r2SCAN+rVV10 run on initially bare α-MoO3(010), after replacing 3.1 O per nm² by S, 1.29 nm² surface cell (remark: the slab may be too thin) finished: number of back bonds broken in the simulation cell = 0
r2SCAN+rVV10 run on HBr-covered rutile SnO2(110) (1.6 HBr/nm², initially bare), 1.29 nm² surface cell (remark: sensitive to the slab's thickness) finished: number of back bonds broken in the simulation cell = 0
r2SCAN+rVV10 run on initially bare β-Si3N4(10-10), after adsorbing 3.0 HBr per nm², 1.32 nm² cell (remark: a rebuilt layer, which a real surface needn't reach) finished: number of back bonds broken in the simulation cell = 3
r2SCAN+rVV10 run on HBr-adsorbed GaAs(110) (surface density 0.7 HBr nm⁻², no preadsorbed species), 1.35 nm² surface cell finished: number of back bonds broken in the simulation cell = 0